DFT results

[HSE] Ti2Ag2NiCuZn2 (space group P-4m2): formation energy = -0.03 eV/atom